| Crystal | System | Method | Remark | log10 k_fwd (k_fwd in s⁻¹, adsorbed reactant) at 250 °C |
|---|---|---|---|---|
| methylated amorphous SiO2 as a model for SiOCH, with 2.8 Si–CH3 nm⁻² and 1.4 OH nm⁻² | reaction C-H* + RuO4 → C-(RuO4·H)* at a full inhibitor layer of butyltrihydroxysilane (bound by Si(nBu)(OH)3 → SiC4H11O3* + H*; 2.8 per nm²), A = 1.45 nm², P = 10 Pa | transition-state theory on HSE06-D3(BJ)//r2SCAN+rVV10 | not checked against measurements; an unconfirmed saddle; one patch of a glass that a learned potential made; the slab may have a lower form; with estimated vibrations | -1.2 |